Crystal, Case, Functional, Remark, ⁶⁹Ga isotropic hyperfine coupling [MHz], Dipolar hyperfine coupling T(⁶⁹Ga) (A∥ = A_iso + 2T) [MHz]
GaN (gallium nitride), "Mn_Ga–In_Ga, charge 0, spin 2, about Cs symmetry, nucleus: Ga with 4 N at 1.92 to 1.96 Å, 3.22 Å from the atom with the most spin, mean of 2 alike", PBEsol on HSE06 geometries, the isotropic part lacks core polarization, 19.3, 1.15